DFT results

Q: What does MACE-MPA-0+D3(BJ) (machine-learned potential) give for Al2 As3 Ga2 P1 (Pm, #6)?
A: The energy of mixing from GaAlAs2 and GaAlP2 in the Pmn21 structure is -1.723 meV/atom.